Computed values

## gas-phase reaction Zr(hmds)(OMe)3 → Zr(OMe)3 + hmds, hmds: bis(trimethylsilyl)amido
a collision-limit estimate on PBE0-D3(BJ) results
remark: not checked against measurements
log10 of an upper bound on the high-pressure rate constant in s⁻¹ at 200 °C: -26.5
log10 of an upper bound on the high-pressure rate constant in s⁻¹ at 300 °C: -18.1
log10 of an upper bound on the high-pressure rate constant in s⁻¹ at 400 °C: -12.2